When the F⁻ + V channel in DEA to gaseous VF is calculated with PBE0-D3(BJ)//ωB97X-D3(BJ) (remark: not checked against measurements; a ground state's spin is unsure), the thermodynamic energy threshold E_thr at 0 K is 2.70 eV.